Calculated properties

With r2SCAN meta-GGA, we obtain for NiV2S4 [C2/m, No. 12] a DOS within ~0.2 eV of EF of 0.661 states/eV per atom.
Calculations on rutile MoO2 [P42/mnm] with DFT-LDA yield a DOS within ~0.2 eV of EF of 0.850 states/eV per atom, an electron spin polarization in an energy window around EF of 31.35 % and a largest local spin magnetic moment μ_spin of 1.263 μ_B.
With vdW-DF-cx, we obtain for the (110) surface plane of ScNbRuRh [F-43m, No. 216] (13.4 Å thick film) (remark: doubtful) a DOS within ~0.2 eV of EF of 0.793 states/eV per atom.
With r2SCAN+SOC, we obtain for the (110) surface plane of MgAgBi [F-43m, No. 216] (11.7 Å thick film) a DOS within ~0.2 eV of EF of 0.160 states/eV per atom.
Calculations on the (010) surface plane of Fe2Pt3Al [Cmmm, No. 65] (11.7 Å thick film) with HISS yield a DOS within ~0.2 eV of EF of 0.252 states/eV per atom, an electron spin polarization in an energy window around EF of -26.35 % and a largest local spin magnetic moment μ_spin of 3.535 μ_B.
With rev-vdW-DF2, we obtain for Ge5Si3C2 [Imm2] a DOS within ~0.2 eV of EF of 0.102 states/eV per atom.
Calculations on BaFe2Se4 [I4/m, No. 87] with vdW-DF-cx (remark: not the ground state; doubtful) yield a DOS within ~0.2 eV of EF of 0.831 states/eV per atom.
Calculations on a (10-10) film of Sc3NiAl3Si2 (about 11 Å thick (on the ordered crystal's own axes), with Ti for the outermost Sc) with DFT (PBEsol) yield a DOS within ~0.2 eV of EF of 0.568 states/eV per atom.
Calculations on CoPt2Ni3 [Cm] with DFT (PBEsol) yield a DOS within ~0.2 eV of EF of 1.272 states/eV per atom, an electron spin polarization in an energy window around EF of -67.82 %, a Voigt–Reuss–Hill shear modulus of 111.8 GPa, a Hill-averaged Young's modulus of 291.0 GPa, a largest local spin magnetic moment μ_spin of 1.903 μ_B and a νH of 0.301.
Calculations on the (110) surface plane of full-Heusler TiRu2Si (14.7 Å thick film) with r2SCAN+SOC yield a DOS within ~0.2 eV of EF of 0.278 states/eV per atom.
Calculations on HfSnS2Te2 [P2/m, No. 10] with HSE06+D3(BJ) yield a DOS within ~0.2 eV of EF of 0.110 states/eV per atom.
With r2SCAN+rVV10, we obtain for the (10-10) surface of Sc3CoIn [P63/mmc] (11.8 Å film) a DOS within ~0.2 eV of EF of 0.819 states/eV per atom.
Calculations on the (11-20) surface plane of MgScS2 [R-3m, No. 166] (9.0 Å thick film) with r2SCAN meta-GGA yield a DOS within ~0.2 eV of EF of 0.545 states/eV per atom.
Calculations on the (110) surface plane of L21 TiMn2Al (8.3 Å thick film) with r2SCAN meta-GGA (remark: doubtful) yield a DOS within ~0.2 eV of EF of 0.583 states/eV per atom, an electron spin polarization in an energy window around EF of -7.25 % and a largest local spin magnetic moment μ_spin of 3.506 μ_B.
Calculations on a (001)-cut slab of CaRhSn2 (thickness of about 15 Å, with substitution of the outermost Sn by In) with r2SCAN meta-GGA (remark: doubtful) yield a DOS within ~0.2 eV of EF of 0.488 states/eV per atom.
Calculations on the (010) surface plane of Ca3Cu4Si2 [C2/m, No. 12] (6.0 Å thick film) with DFT (PBEsol) yield a DOS within ~0.2 eV of EF of 0.768 states/eV per atom.
With r2SCAN+rVV10, we obtain for the (010) surface plane of Nb3B4 [Immm, No. 71] (8.2 Å thick film) a DOS within ~0.2 eV of EF of 0.494 states/eV per atom.
Calculations on the (100) surface plane of Ti5ZnGa2 [I4/mmm, No. 139] (4.0 Å thick film) with HSE06 hybrid DFT yield a DOS within ~0.2 eV of EF of 0.731 states/eV per atom.
Calculations on ThPt2B2C [I4/mmm, No. 139] with SOGGA yield a DOS within ~0.2 eV of EF of 0.462 states/eV per atom.
With r2SCAN meta-GGA, we obtain for SrMgZn2 [R-3m, No. 166] a DOS within ~0.2 eV of EF of 0.514 states/eV per atom and an average vF of 5.901 10⁵ m/s.
Calculations on the (11-20) surface plane of Sc4IrCu2In [R-3m, No. 166] (7.0 Å thick film) with HSE06 hybrid DFT yield a DOS within ~0.2 eV of EF of 0.604 states/eV per atom.
Calculations on the (110) surface plane of Y3Pd2Al [P4/mmm, No. 123] (4.9 Å thick film) with AM05 yield a DOS within ~0.2 eV of EF of 0.633 states/eV per atom.
Calculations on the (100) surface of BaPdAlSi2 [I-4m2] (4.3 Å film) with r2SCAN meta-GGA yield a DOS within ~0.2 eV of EF of 0.286 states/eV per atom.
With WC, we obtain for the (110) surface of L10 FeNi [P4/mmm] (7.0 Å film) a DOS within ~0.2 eV of EF of 1.038 states/eV per atom, an electron spin polarization in an energy window around EF of -67.83 % and a largest local spin magnetic moment μ_spin of 2.943 μ_B.
Calculations on the (010) surface plane of Sc2PtPdGa4 [Amm2, No. 38] (6.3 Å thick film) with r2SCAN meta-GGA yield a DOS within ~0.2 eV of EF of 0.679 states/eV per atom.
Calculations on Eu2PI [R-3m, No. 166] with DFT (PBEsol) yield a DOS within ~0.2 eV of EF of 2.759 states/eV per atom, an average vF of 0.419 10⁵ m/s, an electron spin polarization in an energy window around EF of 96.57 % and a largest local spin magnetic moment μ_spin of 6.767 μ_B.
With LDA (VWN), we obtain for AuCu3-type YbSn3 (remark: doubtful) a DOS within ~0.2 eV of EF of 0.364 states/eV per atom and an average vF of 5.562 10⁵ m/s.
With DFT (PBEsol), we obtain for a (010)-cut slab of BaAg (thickness of about 10 Å, with substitution of the outermost Ag by Cd) a DOS within ~0.2 eV of EF of 0.985 states/eV per atom.
With r2SCAN meta-GGA, we obtain for the (100) surface plane of YNiAl2 [Cmmm, No. 65] (10.4 Å thick film) a DOS within ~0.2 eV of EF of 0.767 states/eV per atom.
With MGGAC, we obtain for MgLaPt2Al2 [P-3m1] a DOS within ~0.2 eV of EF of 0.541 states/eV per atom.
With DFT-LDA, we obtain for the (100) surface plane of In8Al [I4/mmm, No. 139] (5.1 Å thick film) a DOS within ~0.2 eV of EF of 0.612 states/eV per atom.
Calculations on the (001) surface plane of In2Se [Cmcm, No. 63] (9.0 Å thick film) with HSE06 hybrid DFT yield a DOS within ~0.2 eV of EF of 0.306 states/eV per atom.